Nb2S3Se in P3m1 | rev-vdW-DF2 (remark: doubtful) | density of states within about 0.4 eV of the Fermi energy 0.689 states/eV per atom
Au3CuBi2In2Sn in P3m1 | GGA-PBE (remark: doubtful: the cell and its end members may not have kept one structure) | mixing enthalpy with respect to P3m1 Au3Bi3In2Sn and P3m1 Au3Cu3In2Sn 8.845 meV atom⁻¹